Computed values

Task: estimate the PBEsol result for Rh2In3 [#164].
Answer: density of states within about 0.2 eV of the Fermi energy 0.643 states/eV per atom

Q: What does r2SCAN+SOC give for BaCuSn [#129]?
A: The density of states within about 0.2 eV of the Fermi energy is 0.581 states/eV per atom.

Q: What does PBEsol give for TiMoPtNi [#47]?
A: The density of states within about 0.2 eV of the Fermi energy is 0.792 states/eV per atom, the mean Fermi speed is 3.891 10⁵ m/s, the polycrystalline shear modulus in the Voigt-Reuss-Hill approximation is 104.8 GPa, the E_Hill is 273.9 GPa, the isotropically averaged Drude plasma energy is 5.448 eV and the direction-averaged ρλ is 8.350 10⁻¹⁶ Ω m².

Q: What does TM give for AuNiTe2 [R-3m] (on the lattice of AgNiTe2)?
A: The density of states within about 0.2 eV of the Fermi energy is 0.639 states/eV per atom and the mean Fermi speed is 6.317 10⁵ m/s.

Task: estimate the PBEsol result for Mo2CrMn3 [R-3m] (+0.5% biaxial strain in the (0001) plane).
Answer: density of states within about 0.2 eV of the Fermi energy 1.465 states/eV per atom, strain-induced change in total energy 0.823 meV per atom and mean in-plane stress σ∥ (positive = tensile) 2.323 GPa

Q: What does PBEsol give for ZrNi2Si2 [#139] (biaxially strained by -2.25% in the (110) plane)?
A: The density of states within about 0.2 eV of the Fermi energy is 0.569 states/eV per atom, the strain-induced change in total energy is 14.58 meV per atom and the mean in-plane stress σ∥ (positive = tensile) is -7.815 GPa.

Task: estimate the r2SCAN result for CdSnSe [P3m1].
Answer: density of states within about 0.2 eV of the Fermi energy 0.319 states/eV per atom and mean Fermi speed 7.615 10⁵ m/s

Q: What does PBEsol give for VFeF6 [#148] (biaxially strained by -2% in the (0001) plane)?
A: The density of states within about 0.2 eV of the Fermi energy is 0.651 states/eV per atom, the electron spin polarization in an energy window around EF is -100 %, the maximum site-projected spin moment is 3.764 μ_B, the strain-induced change in total energy is 0.838 meV per atom and the mean in-plane stress σ∥ (positive = tensile) is -0.359 GPa.

Task: estimate the SOGGA result for CaPtSi2 [#194] (lattice parameters set to CaNiSi2 values).
Answer: density of states within about 0.2 eV of the Fermi energy 0.402 states/eV per atom

Q: What does rev-vdW-DF2 give for Ge5Sn [#44]?
A: The density of states within about 0.2 eV of the Fermi energy is 0.058 states/eV per atom.

Task: estimate the LDA result for cubic perovskite BaOsO3.
Answer: density of states within about 0.2 eV of the Fermi energy 0.795 states/eV per atom

Task: estimate the HISS result for SrPt3In2 [#191] (lattice parameters set to SrPt3Al2 values) (remark: doubtful).
Answer: density of states within about 0.2 eV of the Fermi energy 0.253 states/eV per atom